Calculated properties

| crystal | system | theory | remark | IP − IP_bare (each from the bulk valence band edge and averaged over both faces) [eV] |
|---|---|---|---|---|
| unsupported 8-cation-layer (101) slab cleaved from ferroelectric o-ZrO2 (Pca21) | bulk P ∥ c, 1 × [substitutional N_O on the +P face, H⁺(ads) on the −P face] per 37 Å² cell | HSE06 on r2SCAN+rVV10 geometries | not checked against measurements; the bare film is only metastable; sensitive to the arrangement of H | -0.57 |